{"formula": "Mg3ZnO4", "sg": "Pm-3m", "case": "temperature: 300", "xc": "Boltzmann equation in PET-MAD, on a structure that the potential relaxed and DFT didn't", "relative coherence contribution to the lattice thermal conductivity at 300 K (BTE, machine-learned potential) [%]": 3.44, "MLIP-BTE ratio of four-phonon to total scattering for heat-conducting modes at T = 300 K [%]": 7.3, "κ-weighted median phonon MFP (MLIP, BTE, 300 K) [nm]": 66.5, "phonon thermal conductivity along a at 300 K from the BTE with MLIP force constants [W/mK]": 19.29, "MLIP-BTE κl ∥ b at 300 K [W/mK]": 19.29, "κph ∥ c (300 K, BTE, ML potential) [W/mK]": 19.29}
{"formula": "Nb4VBeZn2", "sg": "I4/mcm, no. 140", "xc": "r2SCAN meta-GGA", "average volume per atom [Å³/atom]": 15.4}
{"formula": "Zr2OS3", "sg": "P21/m, no. 11", "xc": "r2SCAN+rVV10", "bulk modulus K [GPa]": 61}
{"formula": "Li2MgHg", "sg": "Fm-3m", "xc": "r2SCAN meta-GGA", "average volume per atom [Å³/atom]": 17.6}